{"compound": "c-In2O3", "system": "vanadium atom occupying an In lattice site, charge 0, spin 1, on the In site with 6 O at a mean 2.19 Å, about C2 symmetry, nucleus: In with 6 O at 2.13 to 2.24 Å, 3.82 Å from the atom with the most spin, mean of 2 alike", "method": "r2SCAN on HSE06 geometries", "remark": "the isotropic part lacks core polarization", "isotropic part of the ¹¹⁵In hyperfine interaction [MHz]": 19.7, "¹¹⁵In dipolar hyperfine coupling T (A∥ = A_iso + 2T) [MHz]": 0.59}
{"compound": "N2H4* dissociation to NH2NH* + H* on CO/Mo(110) with 12.5 CO species/nm²", "system": "lateral cell area: 1.12 nm²", "method": "optB88-vdW//rev-vdW-DF2", "remark": "not checked against measurements", "reaction energy relative to isolated adsorbed species, without coadsorbate interactions [eV]": -0.47}
{"compound": "AlAs (F-43m) at a substitutional C doping level of 3.4×10²⁰ cm⁻³ (As-site dopant fraction x = 1.56%)", "system": "periodic dopants in the neutral charge state, lattice vectors of the r2SCAN-relaxed undoped host, spin-orbit effects omitted", "method": "TASK on r2SCAN geometries", "remark": "not checked against measurements", "scattering potential of the dopant for valence band holes (product of cell volume and r.m.s. matrix element, wave vector change 0.48 Å⁻¹, 0.13 eV from the band edge) [eV Å³]": 6}
{"compound": "free-standing (111)-cut slab of CaF₂-type CeO2 (Fm-3m) containing 5 cation planes", "system": "3 HF adsorbed on each surface per 51 Å² cell", "method": "r2SCAN+rVV10", "remark": "not checked against measurements", "mean bond length of surface oxygen with 4 cation neighbours [Å]": 2.36, "average Bader charge of surface O_4c [e]": -1.19, "average bond length d_avg between surface OH and its 3 coordinating cations [Å]": 2.45, "mean QTAIM charge of surface OH with 3 nearest-neighbour cations [e]": -0.62, "mean cation–H2O bond distance for 1-fold coordinated H2O at the surface [Å]": 2.54, "average Bader charge of surface H2O bonded to 1 cation [e]": 0.05}
{"compound": "fourth transition state in the aqueous oxidation of the Si-B bond of SiH2(OH)-BH3⁻ (a cluster model of boron-doped silicon) by H2SO5", "system": "3 further explicit waters, etchant at 1 mol/L, its parts already together, multistep oxidation; at this point: B-O forms, Si-B breaks, O-O breaks and 2 H transfers", "method": "B3LYP-D4/C-PCM", "Si–B_LG distance (LG: leaving group) [Å]": 2.533, "magnitude of the imaginary vibrational frequency [cm-1]": 684}
{"compound": "amorphous mixed oxide of indium, gallium and zinc in the atomic proportions 3:2:1", "system": "O atom (bonded to 3 In and 1 Ga at 1.89 to 2.50 Å), defect-free quenched configuration #6", "method": "DFT (r2SCAN)", "remark": "such values missed their lab check; a learned potential made the glass; the sign means little, as η is near 1", "oxygen-17 quadrupolar coupling C_Q [MHz]": 2.89, "electric-field-gradient (EFG) asymmetry η": 0.93}
{"compound": "tetragonal HfO2 (P42/nmc) whose cation sites are 3.12% La and 3.12% Y and whose O sites are 1.56% vacant for charge compensation", "system": "zero external stress, random alloy modelled by one Hf30LaYO63 SQS", "method": "r2SCAN+rVV10", "remark": "the tetragonal cell is distorted, and is tetragonal only on average", "density [g/cm³]": 10.212, "effective polar-mode frequency [cm-1]": 251}
{"compound": "amorphous In-Ga oxide (In:Ga = 3:1)", "system": "In atom (bonded to 5 O; 2.85 Å from the defect) at interstitial H (charge -1; as a hydroxyl; nearest metals In at 2.5 Å, Ga at 2.7 Å, In at 2.8 Å, In at 2.8 Å and In at 3.1 Å)", "method": "DFT (r2SCAN)", "remark": "not checked against measurements; a learned potential made the glass; metals trap two of the electrons, and in HSE06 such forms are almost never as stable as charge +1; without the cell's charged background, about 0.2 eV higher per unit of positive charge; with the core hole its sign may differ", "initial-state In 1s core-level binding energy shift relative to the In average in the defect-free film [eV]": -0.12, "change in the atom's initial-state In 1s binding energy on introducing the defect [eV]": 0.07}
{"compound": "ZrHfO4", "space_group": "Pc, No. 7", "system": "W_Hf-Ga_Hf associate, polar orthorhombic phase, Hf and Zr in alternate (001) planes, charge -1, spin 1, about C1 symmetry, nucleus: Zr with 7 O at 2.08 to 2.29 Å, 3.38 Å from the atom with the most spin", "method": "hybrid DFT (HSE06)", "remark": "hardly checked against measurements for such a metal; the isotropic part is numerically unsure by about 3 MHz; the isotropic part lacks core polarization", "⁹¹Zr principal hyperfine coupling constant of smallest magnitude [MHz]": -5.61, "intermediate-magnitude principal value of the ⁹¹Zr hyperfine tensor [MHz]": -6.22, "A(⁹¹Zr) principal value (largest in magnitude) [MHz]": -7.49}
{"compound": "single Sb adatom at a triangular-microfacet step edge (B step) on the (111) face of Au", "method": "transition-state theory on PBEsol with r2SCAN+rVV10's prefactor", "remark": "the same calculation in r2SCAN+rVV10 missed its lab check on barriers; the prefactor is assumed, and may be tenfold off", "step-edge exchange rate per path for adatom descent at 25 °C [s⁻¹]": 6.1e+08, "step-edge exchange rate per path for adatom descent at 100 °C [s⁻¹]": 3.3e+09, "step-edge exchange rate per path for adatom descent at 250 °C [s⁻¹]": 2.2e+10, "step-edge exchange rate per path for adatom descent at 400 °C [s⁻¹]": 6.3e+10}
{"compound": "chlorinated α-Al2O3(0001), with 5.1 terminal Cl and 5.1 bridging OH per nm²", "system": "Si atom (in SiH3; bonded to 3 H, and to 3 O of the surface) of the adsorbed product of the step O-H* + SiH3(NiPr2) → O-SiH3* + HNiPr2, coverage 0.73 per nm²", "method": "r2SCAN on r2SCAN+rVV10 geometries", "remark": "the product may have lower forms", "ground-state Bader charge of Si [e]": 2.91, "Bader charge on core-ionised Si, counting the hole's positive charge [e]": 2.31, "core-hole-induced increase in the adsorbate's Bader electron count (overestimates CT)": 0.58}
{"compound": "hexagonal La2O3", "system": "vanadium atom occupying a La lattice site, charge 0, spin 1, about C3v symmetry, nucleus: La with 7 O at 2.36 to 2.75 Å, 3.93 Å from the atom with the most spin, mean of 6 alike", "method": "hybrid DFT (HSE06)", "remark": "hardly checked against measurements for such a metal; the isotropic part lacks core polarization", "principal ¹³⁹La hyperfine coupling of smallest magnitude [MHz]": -1.43, "¹³⁹La A-tensor principal component (intermediate in magnitude) [MHz]": -1.66, "principal ¹³⁹La hyperfine coupling of largest magnitude [MHz]": -2.19}